[DD-r²SCANH with spin-orbit coupling] AgReO4 in I41/a: smallest vertical gap relative to the band gap Eg, both from DD-r2SCANH = 0.14 eV
[r²SCAN] Zr2Fe2Ni5 in C2/m: bulk modulus = 176 GPa
[r²SCAN, from the optical spectrum] Ti4Ni4Si7 in I4/mmm: plasma frequency of the conduction electrons = 2.19 eV
[Boltzmann equation in r²SCAN] Cu4MnSe4 in P-43m, temperature: 300 (remark: without scattering by electrons or spins; metallic, and in good metals electrons carry most of the heat; the lattice part leaves out scattering by electrons, so may be too high): avg. lattice thermal conductivity (LTC) at room temperature with the r2SCAN meta-GGA = 3.9 W/mK, smallest principal value of the lattice thermal conductivity tensor at room temperature from the Boltzmann transport equation with r²SCAN = 3.90 W/mK, anisotropy factor κ_lat(max)/κ_lat(min) at room temperature from the BTE with the r2SCAN meta-GGA = 1.00
[r²SCANh] CaGeN2 in I-42d: ε∞ = 4.95, lowest optical phonon frequency at Γ = 145 cm^-1, highest Γ-point phonon frequency including LO–TO splitting = 842 cm^-1
[r²SCAN+rVV10] kesterite Cu2ZnSnSe4 (remark: without spin-orbit coupling): computed Eg = 0.08 eV; vs measured: band gap 1.0 eV (tetragonal)
[r²SCAN] Ag2MgGeO4 in Pc, temperature: 300: lattice thermal conductivity κL in the c direction at room temperature from the phonon BTE with the r2SCAN functional = 0.75 W/mK
[phonons at Γ and the response to a field (r²SCAN)] pyrite-type MgSe2 in Pa-3: low-frequency dielectric constant used as input to AMSET = 10.1, polar phonon effective energy ħω_eff = 36 meV
[r²SCAN+U] NaMnGe2O6 in C2/c: computed Eg = 1.18 eV
[isotropic Eliashberg theory in r²SCAN] Y2Zr2N3 in C2/m: isotropic Eliashberg Tc (r2SCAN, SOC-corrected where applicable) = 0.4 K
[r²SCAN0] Cd3BeTe4 in I-42m: cell volume per atom = 31.1 Å3/atom
[Boltzmann equation in r²SCAN+rVV10] BaSbSe2F in P-1: Wigner coherence term as a fraction of the total lattice thermal conductivity at room temperature (r2SCAN, Boltzmann transport) = 12.73 %, average frequency-normalised phonon linewidth at room temperature (Boltzmann transport, r2SCAN) = 2.18 %, isotropic average of the lattice thermal conductivity tensor at room temperature (Boltzmann transport, r2SCAN meta-GGA) = 1.11 W/mK
[r²SCAN with the gap of HSE06, with independent particles] GaTe in R3m: n_max at 1550 nm = 3.13
[HSE] SrGa2Se2S2 in Fddd: computed lowest direct bandgap = 3.32 eV, computed band gap with SOC = 3.27 eV
[r²SCAN] TaMn2Pd9 in P4/mmm: bulk modulus = 176 GPa
[derived from AMSET without the carriers' screening of phonons (r²SCAN's bands fitted to HSE06's, with spin-orbit coupling), and from the phonons' Boltzmann equation (r²SCAN+rVV10)] BaCuScTe3 in Cmcm: maximum n-type thermoelectric figure of merit at 600 K (κL scaled from 300 K) = 0.271